Q: What does ωB97M-V//r²SCAN+rVV10 give for the reaction Ga(Me2amd)2* + F* + H(Me2amd)(g) → Ga(Me2amd)3* + HF(g) (Me2amd = N,N'-dimethylacetamidinate) at a top Ga atom (originally bonded to 3 F and 2 O) on fluorine-passivated β-Ga2O3(010) with 11.6 fluorine atoms per nm² (1.37 nm² cell) (remark: not checked against measurements; a state is an ion pair, not a neutral adsorbed molecule; a state may be metastable; the surface is metastable, as it has a lower form)?
A: The reaction energy ΔE for taking up the ligand is 0.50 eV.

Task: estimate the ωB97M-V//r²SCAN+rVV10 result for the reaction Mg(OCH3)* + CH3OH(g) → Mg(OCH3)2* + H* (on O) at a top Mg atom (originally bonded to 5 O) on clean MgO(100) (1.41 nm² cell) (remark: not checked against measurements; a state may be metastable).
Answer: reaction energy ΔE for taking up the ligand -1.43 eV

Q: What does r²SCAN+rVV10 give for the reaction Zr* + F* + Si(CH3)3(OCH3)(g) → Zr(OCH3)* + SiF(CH3)3(g) at a top Zr atom (originally bonded to 6 F) on β-ZrF4 (100) facet (1.54 nm² cell) (remark: not checked against measurements)?
A: The reaction energy ΔE for taking up the ligand is -0.59 eV.

Task: estimate the HSE06-D3(BJ)//r²SCAN+rVV10 result for the reaction Al(OCH3)* + F* + Si(CH3)3(OCH3)(g) → Al(OCH3)2* + SiF(CH3)3(g) at a top Al atom (originally bonded to 3 F and 3 O) on fluorinated (0001)-oriented alpha-phase Al2O3, fluorine areal density 10.2×10¹⁴ cm⁻² (in a rebuilt form of the surface, 1.37 nm² cell) (remark: not checked against measurements; the starting site has a lower form; the surface has many rebuilt forms, and lower ones may exist).
Answer: reaction energy ΔE for taking up the ligand -0.72 eV

Q: What does RPBE//r²SCAN+rVV10 give for the reaction Hf* + F* + SiCl4(g) → HfCl* + SiFCl3(g) at a top Hf atom (originally bonded to already come out onto the surface, 6.3 Å from its site, and has 6 F) on m-HfO2(-111) fluorinated to 18.3 F per nm² (in a rebuilt form of the surface, 1.31 nm² cell) (remark: not checked against measurements; the surface has many rebuilt forms, and lower ones may exist; the surface is metastable, as it has a lower form)?
A: The reaction energy ΔE for taking up the ligand is -0.15 eV.

Task: estimate the ωB97M-V//r²SCAN+rVV10 result for the reaction Al(acac)* + F* + Hacac(g) → Al(acac)2* + HF(g) at a top Al atom (originally bonded to 5 F) on AlF3 (amorphous) (1.39 nm² cell) (remark: not checked against measurements; crowded by its periodic images; one site of one small amorphous model).
Answer: reaction energy ΔE for taking up the ligand -0.71 eV

Q: What does rev-vdW-DF2//r²SCAN+rVV10 give for the reaction Al* + F* + C2H6(g) → Al(C2H5)* + HF(g) at a top Al atom (originally bonded to 4 F and 2 O) on AlOF (amorphous) (in a rebuilt form of the surface, 1.39 nm² cell) (remark: not checked against measurements; one site of one small amorphous model)?
A: The reaction energy ΔE for taking up the ligand is 2.11 eV.

Q: What does r²SCAN+rVV10 give for the reaction Ni* + F* + SiCl4(g) → NiCl* + SiFCl3(g) at a top Ni atom (originally bonded to 5 F) on NiF2 (110) (1.20 nm² cell) (remark: not checked against measurements; a state may be metastable)?
A: The reaction energy ΔE for taking up the ligand is -0.54 eV.

Q: What does ωB97M-V//r²SCAN+rVV10 give for the reaction HfBr2* + F* + HBr(g) → HfBr3* + HF(g) at a top Hf atom (originally bonded to 6 F) on HfOF2 (amorphous) (1.39 nm² cell) (remark: not checked against measurements; a state may be metastable; one site of one small amorphous model)?
A: The reaction energy ΔE for taking up the ligand is 0.36 eV.

Task: estimate the HSE06-D3(BJ)//r²SCAN+rVV10 result for the reaction InCl3* + NH3(g) → InCl3(NH3)* at a top In atom (originally bonded to 5 O) on clean (111) surface of bixbyite In2O3 (1.78 nm² cell) (remark: not checked against measurements; a state may be metastable; the last uptake includes an O atom's return to its site).
Answer: reaction energy ΔE for taking up the ligand -1.14 eV

Q: What does HSE06-D3(BJ)//r²SCAN+rVV10 give for the reaction ZnI* + F* + HI(g) → ZnI2* + HF(g) at a top Zn atom (originally bonded to 4 F and 1 O) on fluorinated (10-10)-oriented wurtzite ZnO, fluorine areal density 11.9×10¹⁴ cm⁻² (1.34 nm² cell) (remark: not checked against measurements; a state may be metastable; the surface is metastable, as it has a lower form)?
A: The reaction energy ΔE for taking up the ligand is -0.81 eV.

Q: What does r²SCAN+rVV10 give for the reaction Li* + F* + Hacac(g) → Li(acac)* + HF(g) at a top Li atom (originally bonded to 5 F) on LiF (100) (1.18 nm² cell) (remark: not checked against measurements)?
A: The reaction energy ΔE for taking up the ligand is 1.04 eV.